Calculated properties

| Crystal | Symmetry | Theory | Result |
|---|---|---|---|
| PtInS4 | R-3m | r2SCAN+rVV10 | D_calc 5.96 g/cm3; energy relative to the most stable decomposition products 191 meV atom⁻¹; cohesive energy per atom 3.87 eV/atom; total DOS at the Fermi energy 0.60 per eV per atom |
| L12 NbRh3 | - | r2SCAN meta-GGA | D_calc 11.54 g/cm3; cohesive energy per atom 6.26 eV/atom; total DOS at the Fermi energy 0.502 per eV per atom |